DFT results

PBEsol on HSE06 geometries run on diamond (C), substitutional niobium atom, charge 0, spin 1/2, about D2d symmetry, nucleus: C with 4 C at 1.50 to 1.56 Å, 2.57 Å from the atom with the most spin, mean of 4 alike finished: ¹³C isotropic hyperfine parameter a_iso = -1.17 MHz, axial component b of the carbon-13 hyperfine tensor (A∥ = a + 2b) = 0.72 MHz, spin density integrated over the atom's Voronoi cell = 0.005 electrons
PBEsol on HSE06 geometries run on 4H-SiC (P6₃mc), pair made of a titanium-for-silicon substitution and a phosphorus-for-silicon substitution, 4H polytype, charge 0, spin 1/2, on the quasi-cubic site of Si and the quasi-cubic site of Si, about C1 symmetry, nucleus: C with 3 Si at 1.84 to 1.85 Å and 1 Ti at 2.11 Å, 2.11 Å from the atom with the most spin finished: ¹³C isotropic hyperfine parameter a_iso = -10.5 MHz, axial component b of the carbon-13 hyperfine tensor (A∥ = a + 2b) = -0.66 MHz, spin density integrated over the atom's Voronoi cell = 0.015 electrons